optB88-vdW//rev-vdW-DF2 predicts that SiH adsorbed on Ni/Si-terminated NiSi(111) (1.16 nm² surface supercell) (remark: not checked against measurements; the surface itself rearranges) has an E_f per adsorbate at 11.2 nm⁻² (average, referenced to SiH₄(g) and H₂(g)) of -0.30 eV.
optB88-vdW//rev-vdW-DF2 predicts that the CH₃C* adlayer on C49-TiSi₂(021) (Si termination, a < c < b) (1.36 nm² surface supercell) (remark: not checked against measurements) has an E_f per adsorbate at 0.7 nm⁻² (average, referenced to CH₄(g) and H₂(g)) of 1.41 eV, an E_f per adsorbate at 3.7 nm⁻² (average, referenced to CH₄(g) and H₂(g)) of 1.39 eV, an E_f per adsorbate at 5.2 nm⁻² (average, referenced to CH₄(g) and H₂(g)) of 1.62 eV, an E_f per adsorbate at 7.4 nm⁻² (average, referenced to CH₄(g) and H₂(g)) of 1.87 eV and an E_f per adsorbate at 8.1 nm⁻² (average, referenced to CH₄(g) and H₂(g)) of 2.09 eV.
rev-vdW-DF2 predicts that an adlayer of WCp on Si-terminated tetragonal WSi2(112) (1.24 nm² cell) (remark: not checked against measurements) has a ΔEf per adsorbate at 0.8 nm^-2 vs. W(s), CH₄(g), H₂(g), mean of 3.85 eV, a ΔEf per adsorbate at 1.6 nm^-2 vs. W(s), CH₄(g), H₂(g), mean of 3.87 eV, a ΔEf per adsorbate at 2.4 nm^-2 vs. W(s), CH₄(g), H₂(g), mean of 3.92 eV, a ΔEf per adsorbate at 3.2 nm^-2 vs. W(s), CH₄(g), H₂(g), mean of 3.96 eV and a ΔEf per adsorbate at 4.0 nm^-2 vs. W(s), CH₄(g), H₂(g), mean of 4.53 eV.
r2SCAN+rVV10//rev-vdW-DF2 predicts that C5H4Et adsorbed on Rh(111) (1.01 nm² surface supercell) (remark: not checked against measurements; a forced packing, past saturation; the slab's lower magnetic state isn't used) has an E_f per adsorbate at 4.0 nm⁻² (average, referenced to CH₄(g) and H₂(g)) of 6.46 eV.
RPBE//rev-vdW-DF2 predicts that an adlayer of IrCp on Al/Ir-terminated IrAl(110) (1.02 nm² surface supercell) (remark: not checked against measurements) has a ΔEf per adsorbate at 1.0 nm^-2 vs. Ir(s), CH₄(g), H₂(g), mean of 6.50 eV, a ΔEf per adsorbate at 2.0 nm^-2 vs. Ir(s), CH₄(g), H₂(g), mean of 6.75 eV, a ΔEf per adsorbate at 2.9 nm^-2 vs. Ir(s), CH₄(g), H₂(g), mean of 6.91 eV and a ΔEf per adsorbate at 3.9 nm^-2 vs. Ir(s), CH₄(g), H₂(g), mean of 7.12 eV.
r2SCAN+rVV10//rev-vdW-DF2 gives atomic chlorine adsorbed as a layer on Ni(111) (0.85 nm² surface supercell) (remark: not checked against measurements) a mean formation energy per adsorbate at 9.4 per nm², against Cl₂(g) of -2.27 eV and a mean formation energy per adsorbate at 13.0 per nm², against Cl₂(g) of -1.43 eV.
rev-vdW-DF2 gives bromine adatom layer on the aluminum-terminated Al₃Ta(110) surface (1.4 nm² surface supercell) (remark: not checked against measurements) a mean formation energy per adsorbate at 0.7 per nm², against Br₂(g) of -2.17 eV, a mean formation energy per adsorbate at 2.9 per nm², against Br₂(g) of -2.09 eV and a mean formation energy per adsorbate at 4.3 per nm², against Br₂(g) of -2.04 eV.
rev-vdW-DF2 gives an adlayer of C2H5 on Al-terminated γ-TiAl(110) (1.37 nm² cell) (remark: not checked against measurements; the surface itself rearranges) an E_f per adsorbate at 2.2 nm⁻² (average, referenced to CH₄(g) and H₂(g)) of 1.18 eV, an E_f per adsorbate at 2.9 nm⁻² (average, referenced to CH₄(g) and H₂(g)) of 1.16 eV, an E_f per adsorbate at 3.7 nm⁻² (average, referenced to CH₄(g) and H₂(g)) of 1.15 eV, an E_f per adsorbate at 4.4 nm⁻² (average, referenced to CH₄(g) and H₂(g)) of 1.16 eV, an E_f per adsorbate at 5.1 nm⁻² (average, referenced to CH₄(g) and H₂(g)) of 1.17 eV and an E_f per adsorbate at 5.8 nm⁻² (average, referenced to CH₄(g) and H₂(g)) of 1.20 eV.
rev-vdW-DF2 gives atomic Cl adlayer on Co/Si-terminated CoSi(100) (1.17 nm² surface supercell) (remark: not checked against measurements) a mean formation energy per adsorbate at 0.9 per nm², against Cl₂(g) of -2.03 eV, a mean formation energy per adsorbate at 3.4 per nm², against Cl₂(g) of -2.03 eV, a mean formation energy per adsorbate at 5.1 per nm², against Cl₂(g) of -2.01 eV, a mean formation energy per adsorbate at 6.0 per nm², against Cl₂(g) of -1.90 eV and a mean formation energy per adsorbate at 6.8 per nm², against Cl₂(g) of -1.82 eV.
rev-vdW-DF2 predicts that N(CH₃)₂ adsorbed on Al/Co-terminated CoAl(110) (0.91 nm² surface supercell) (remark: not checked against measurements) has an adlayer formation energy per adsorbate at 1.1 nm⁻², from CH₄(g), NH₃(g) and H₂(g) of 1.20 eV, an adlayer formation energy per adsorbate at 2.2 nm⁻², from CH₄(g), NH₃(g) and H₂(g) of 1.17 eV, an adlayer formation energy per adsorbate at 3.3 nm⁻², from CH₄(g), NH₃(g) and H₂(g) of 1.24 eV and an adlayer formation energy per adsorbate at 4.4 nm⁻², from CH₄(g), NH₃(g) and H₂(g) of 1.24 eV.
optB88-vdW//rev-vdW-DF2 predicts that SiF/Mo(111) (1.2 nm² surface supercell) (remark: lies above a mixture of thinner and denser layers in rev-vdW-DF2) has an adlayer formation energy per adsorbate at 6.7 nm⁻², from HF(g), SiH₄(g) and H₂(g) of -2.70 eV.
r2SCAN+rVV10//rev-vdW-DF2 predicts that the Si-terminated IrSi(011) surface with adsorbed H atoms (lattice axes b < a < c) (1.57 nm² surface supercell) (remark: not checked against measurements) has a mean formation energy per adsorbate at 0.6 per nm², against H₂(g) of -0.53 eV, a mean formation energy per adsorbate at 7.6 per nm², against H₂(g) of -0.62 eV, a mean formation energy per adsorbate at 10.2 per nm², against H₂(g) of -0.63 eV, a mean formation energy per adsorbate at 12.7 per nm², against H₂(g) of -0.57 eV and a mean formation energy per adsorbate at 17.8 per nm², against H₂(g) of -0.41 eV.
r2SCAN+rVV10//rev-vdW-DF2 predicts that atomic fluorine adsorbed as a layer on Co(0001) (0.85 nm² surface supercell) (remark: not checked against measurements; at best metastable in rev-vdW-DF2; its magnetic state may differ from rev-vdW-DF2's; may be far too high, as forms that rebuild the surface were set aside) has a mean formation energy per adsorbate at 21.2 per nm², against F₂(g) of -1.90 eV.
optB88-vdW//rev-vdW-DF2 gives CH₃O adsorbed on PtSi(011) with Si termination (axes b < a < c) (1.58 nm² surface supercell) (remark: not checked against measurements; the surface itself rearranges) an adlayer formation energy per adsorbate at 5.7 nm⁻², from CH₄(g), H₂O(g) and H₂(g) of -0.49 eV and an adlayer formation energy per adsorbate at 6.3 nm⁻², from CH₄(g), H₂O(g) and H₂(g) of -0.37 eV.
optB88-vdW//rev-vdW-DF2 gives an adlayer of atomic C on Mo/N-terminated β-Mo2N(001) (1.08 nm² cell) (remark: not checked against measurements; the surface itself rearranges; may be far too high, as forms that rebuild the surface were set aside) an E_f per adsorbate at 8.3 nm⁻² (average, referenced to CH₄(g) and H₂(g)) of 1.26 eV, an E_f per adsorbate at 9.3 nm⁻² (average, referenced to CH₄(g) and H₂(g)) of 1.36 eV and an E_f per adsorbate at 11.1 nm⁻² (average, referenced to CH₄(g) and H₂(g)) of 1.78 eV.
rev-vdW-DF2 predicts that a layer of (CH₃)₃CN adsorbed on the nitrogen-terminated (101̄1) face of epsilon-TaN (1.12 nm² surface supercell) (remark: not checked against measurements; a forced packing, past saturation) has an adlayer formation energy per adsorbate at 4.5 nm⁻², from CH₄(g), NH₃(g) and H₂(g) of 2.19 eV.